DFT results

formula; case; functional; remark; shortest bond length between an Cl atom of the adsorbate and an Cu atom of the surface [Å]; shortest bond length between an F atom of the adsorbate and an Cu atom of the surface [Å]
ClF3 adsorbed on bare Cu2O(111); coverage 0.81 per nm², reacted: split into Cl (on Cu) and 3 × F (on Cu), 3 Cl-F bonds opened; r2SCAN+rVV10; "the gap nearly closes, so it's sensitive to the cell and method; distant slab atoms move, so it may depend on the cell's size; the surface is metastable, as it has a lower form"; 2.15; 1.79